DFT results

crystal & symmetry & system & functional & result \\
\hline
corundum (Al$_{2}$O$_{3}$) & - & vanadium at the Al position, charge -1, spin 3/2, about C3 symmetry, nucleus: O with 3 Al at 1.81 to 1.96 Å and 1 V at 2.08 Å, 2.08 Å from the atom with the most spin, mean of 3 alike & DD-PBE0 on HSE06 geometries & isotropic hyperfine parameter a for ¹⁷O 0.92 MHz; ¹⁷O anisotropic hfi parameter (A∥ − a)/2 0.57 MHz; ¹⁷O quadrupole coupling constant 2.56 MHz; Voronoi spin population of the atom 0.035 electrons \\
monoclinic HfO$_{2}$ & P2$_{1}$/c, No. 14 & Sn$_\text{Hf}$-Ti$_\text{Hf}$ associate, charge -1, spin 1/2, about C1 symmetry, nucleus: O with 3 Hf at 2.11 to 2.22 Å and 1 Ti at 2.19 Å, 2.19 Å from the atom with the most spin & PBEsol on HSE06 geometries & isotropic hyperfine parameter a for ¹⁷O 0.79 MHz; ¹⁷O anisotropic hfi parameter (A∥ − a)/2 -2.01 MHz; Voronoi spin population of the atom 0.015 electrons \\
monoclinic ZrO$_{2}$ & P2$_{1}$/c, No. 14 & Si$_\text{Zr}$-v$_\text{O}$ associate, charge -1, spin 1/2, on the O site with 3 Zr at a mean 2.09 Å, about C1 symmetry, nucleus: O with 3 Zr at 2.06 to 2.15 Å, 2.95 Å from the atom with the most spin & PBEsol on HSE06 geometries & isotropic hyperfine parameter a for ¹⁷O -10.4 MHz; ¹⁷O anisotropic hfi parameter (A∥ − a)/2 -0.89 MHz; ¹⁷O quadrupole coupling constant -0.97 MHz; Voronoi spin population of the atom 0.019 electrons \\